Computed values

| crystal | symmetry | system | functional | remark | result |
|---|---|---|---|---|---|
| RhCuAl4 | I422 | (100) surface, 6.0 Å film | GGA-PBEsol | - | density of states within about 0.2 eV of the Fermi level 0.631 states/eV per atom |
| Ta5NbN6 | P-62m | - | GGA-PBEsol | without LO-TO splitting | highest zone-center phonon frequency 711 cm-1 |
| FeCo2 | P-3m1 | (0001) surface, 18.5 Å film | GGA-PBE | - | density of states within about 0.2 eV of the Fermi level 1.188 states/eV per atom; spin polarisation near the Fermi level -70.14 %; largest spin moment on one atom 2.502 μB |
| tetragonal SnF2 (001) surface | - | 8.2 Å thick | PBE0@PBE | - | calculated smallest direct gap 5.930 eV |
| ordered Ge0.5Sn0.5O2 (010) surface | Cmmm, no. 65 | 13.3 Å thick | HSE06@PBE | - | calculated band gap 2.29 eV |
| TiPtSe2Te2 | P-3m1, no. 164 | Al dopant on a Pt site, substituted fraction x = 1/4 | r²SCAN+D3(BJ) | - | lattice constant a 3.746 Å; lattice constant c 12.05 Å; mean distance from the doped site to its 6 nearest neighbours 2.700 Å; change in volume per atom 1.105 % |
| B1 InN (001) surface | - | 4.7 Å thick | GGA-PBE | doubtful | work function 4.27 eV |
| RhCoAs | Pnma | (010) surface, 5.7 Å film | GGA-PBE | - | density of states within about 0.2 eV of the Fermi level 1.027 states/eV per atom; spin polarisation near the Fermi level -37.62 %; largest spin moment on one atom 0.852 μB |